r2SCAN ΔSCF gives an O atom (of a hydroxyl; neighbours Ga at 2.11 Å (which has 5 O), Zn at 2.11 Å (6 O), In at 2.19 Å (5 O); H at 0.969 Å; 0.97 Å from the defect) at interstitial H (charge +1; as a hydroxyl; nearest metals Ga at 2.6 Å, In at 2.6 Å, Zn at 2.6 Å, Zn at 2.9 Å and Ga at 3.2 Å) in amorphous InGaZnO4 (remark: a learned potential made the glass; includes a lasting rearrangement of the glass; without the cell's charged background, about 0.2 eV higher per unit of positive charge) an O 1s chemical shift in binding energy, referenced to the average of all O sites in the defect-free film of 1.42 eV.